Calculated properties

We ran revPBE on ordered Hg0.5Zn0.5CO3 (R-3) and found that its effective mass of electrons is 0.76 m0.

We ran GGA-PBE on PbSi11 (P3m1) and found that its mean density of states in a window of roughly ±0.4 eV centred on EF is 0.120 states/eV per atom.